[GGA-PBE] Li2CoTiO4 [P-1]: formation energy = -2.10 eV atom⁻¹
[GFN1-xTB (tight binding)] InGa2N3 [P63mc]: cell volume per atom = 14.3 Å^3/atom
[MEAM (force field)] MnFeNi6 [P4/mmm], +1.2% biaxial strain in the (001) plane: cell volume per atom = 11.4 Å^3/atom
[r²SCAN] Zr3Sn [Fm-3m], on the lattice of Ti3Sn (remark: without LO-TO splitting): highest optical phonon frequency at Γ = 239 cm⁻¹
[GGA-PBE] Fe2PCl [P-4m2]: magnetic moment = 1.02 μ_B/atom
[LAK] In4NPSb2 [R3m] (remark: doubtful: it includes the strain energy of another functional's geometry): formation energy = -0.02 eV atom⁻¹
[SevenNet-l3i5 (machine-learned potential)] K3Ta2NbO9 [P4/mmm], +4.5% shear strain between [100] and [001]: strain-induced change in total energy = 7.033 meV per atom, shear stress = 3.813 GPa
[r²SCAN] Ba4CaSn5O15 [P4/mmm]: ρ = 6.793 g/cm3, avg. NN distance r_NN = 2.218 Å, unit-cell parameter a = 4.113 Å, unit-cell edge length c = 20.56 Å, Ca-site bond length averaged over the 12 nearest neighbours = 2.853 Å
[HSE06@PBE] ZrWO5 [I4mm], at 6 GPa: calculated band gap = 3.31 eV
[PW91] FeCoPtNi [Pmmm] (remark: without LO-TO splitting): highest optical phonon frequency at Γ = 234 cm⁻¹
[r²SCAN] BaAl4 [I4/mmm], at 4 GPa: calculated band gap = 0.00 eV
[r²SCAN] In4Se3S [Pm-3m], +1.5% uniaxial strain along [111] (remark: without LO-TO splitting): highest optical phonon frequency at Γ = 151 cm⁻¹